Computed values

We ran r²SCAN on Mn5Al8 (space group I-43m) and found that its crystal density is 4.41 g/cm^3, its E_compound − E_competing phases is 11 meV per atom, its atomisation energy per atom is 3.73 eV atom⁻¹ and its total density of states (TDOS) at E_F is 0.35 per eV per atom.
When GaPtZr4(112) surface (space group P4/mcc) is calculated with r²SCAN, the electron work function is 3.78 eV.
When SnNbP3O12(11-20) surface (space group R3c) is calculated with r²SCAN, the surface energy is 1.44 J m-2.
When Cd4SiS6 (space group Cc) (anion: S) is calculated with HSE06, the ΔE_rxn for hydrolytic decomposition yielding H2S is -1.09 eV per H₂O.